GGA-PBE gives PdPt3Si4 [No. 6] (with +1% equibiaxial strain parallel to (010) in the ordered crystal's frame) a density of states within about 0.4 eV of the Fermi energy of 0.250 states/eV per atom.

GGA-PBEsol predicts that a tantalum-for-niobium substitution in rock-salt NbC (site fraction 1/16) has a density of states within about 0.4 eV of the Fermi energy of 0.357 states/eV per atom.

optB88-vdW gives an antimony-for-tungsten substitution in WTaSSe3 [No. 156] (site fraction 1/4) a density of states within about 0.4 eV of the Fermi energy of 0.476 states/eV per atom.

GGA-PBE gives a neutral molybdenum-site vacancy in MoTaV2C4 [No. 12] (periodic cell with 32 atoms) a density of states within about 0.4 eV of the Fermi energy of 0.430 states/eV per atom.

r2SCAN meta-GGA gives a neutral interstitial nitrogen atom in Ta3HfC4 [No. 166] (32-atom supercell at +3% (111) epitaxial strain) a density of states within about 0.4 eV of the Fermi energy of 0.272 states/eV per atom.

GGA-PBE predicts that a neutral nitrogen-site vacancy (next to 1 Hf, 3 Ti and 2 Zr) in Ti2ZrHfN4 [No. 119] (periodic cell with 32 atoms) has a density of states within about 0.4 eV of the Fermi energy of 0.422 states/eV per atom.

DFT-LDA predicts that AgCuMg [No. 74] has a density of states within about 0.4 eV of the Fermi energy of 0.375 states/eV per atom.

GGA-PBE predicts that Hf8AlGa3 [P422] has a density of states within about 0.4 eV of the Fermi energy of 0.948 states/eV per atom and an enthalpy of mixing ΔH_mix from the I4/mcm end members Hf2Ga and Hf2Al of -1.244 meV atom⁻¹.

DFT-LDA gives Rh2CuO4 [No. 227] (remark: doubtful) a density of states within about 0.4 eV of the Fermi energy of 0.663 states/eV per atom and a spin polarisation in the vicinity of the Fermi level of -12.35 %.

GGA-PBEsol gives ZrCuSi2 [P4/nmm] (remark: doubtful) a density of states within about 0.4 eV of the Fermi energy of 0.351 states/eV per atom.

SCAN predicts that a hafnium-for-niobium substitution (site 2 of 2) in Nb3TaN4 [No. 187] (site fraction 1/12) (remark: doubtful) has a density of states within about 0.4 eV of the Fermi energy of 0.162 states/eV per atom.

GGA-PBE gives a neutral arsenic-site vacancy in CuNaAs [No. 194] (periodic cell with 24 atoms) (remark: doubtful) a density of states within about 0.4 eV of the Fermi energy of 0.508 states/eV per atom.

DFT-LDA predicts that TiZrMo2O8 [No. 21] has a density of states within about 0.4 eV of the Fermi energy of 0.509 states/eV per atom, a spin polarisation in the vicinity of the Fermi level of 46.30 % and a maximum atom-resolved spin moment of 1.237 μB.

GGA-PBEsol predicts that Co3Ti3SiGe2 [No. 174] has a density of states within about 0.4 eV of the Fermi energy of 0.783 states/eV per atom, a spin polarisation in the vicinity of the Fermi level of 0.94 % and a maximum atom-resolved spin moment of 0.064 μB.

GGA-PBEsol predicts that a zinc-for-iron substitution (next to 8 Co and 4 Fe) in Ni3Co2Fe5 [No. 123] (doped with 20% zinc) has a density of states within about 0.4 eV of the Fermi energy of 1.033 states/eV per atom, a spin polarisation in the vicinity of the Fermi level of -32.78 %, a total magnetic moment per cell of 14.37 μB and a maximum atom-resolved spin moment of 2.589 μB.

PBE+D3 gives a neutral zinc-site vacancy (12-fold site) in Zn13Na [No. 226] (periodic cell with 28 atoms) a density of states within about 0.4 eV of the Fermi energy of 0.236 states/eV per atom.